[r2SCAN+D3(BJ)] rhombohedral Sb3 Se4 [R3̄m]: cell parameter a = 4.199 angstrom, c = 37.17 angstrom, theoretical density = 5.979 g/cm3, mean NN distance = 2.838 angstrom, avg. interlayer spacing = 12.39 angstrom
[DFT-LDA] triclinic Bi5 S4 Sb1 Te5 [P1], neutral vacancy on the bismuth sublattice (site 2 of 5), relative to the pure elements, supercell of 30 atoms (remark: doubtful: it includes the strain energy of another functional's geometry): E_form = 1.98 eV
[DFT (r2SCAN)] tetragonal Ba2 Ge3 Ni1 Pt4 [P4̄m2]: density of electronic states g(E) within roughly 0.4 eV on either side of the Fermi level = 0.724 states/eV per atom
[HSE03] La3IrIn3Sn2 [P-62m]: K_0 = 70 GPa